With hybrid DFT (HSE06), we obtain for a Ge vacancy near the interface of SiO2 on Si0.75Ge0.25(001) strained to Si (2.1 Å into the Si0.75Ge0.25 from interface 1, at a site bonded to 1 Ge + 3 Si) (remark: one site in one model; a metastable level; a lower state of another sort isn't counted; this method missed its lab check) a position of the vertical -1 → -2 level above the top of the valence band of Si0.75Ge0.25 of 1.05 eV, a Franck-Condon relaxation energy in charge state -2 after the vertical transition from -1 of 0.29 eV, a position of the vertical -2 → -1 level above the top of the valence band of Si0.75Ge0.25 of 0.44 eV, a Franck-Condon relaxation energy in charge state -1 after the vertical transition from -2 of 0.31 eV and a ΔQ (-1/-2) of 2.7 amu^½ Å.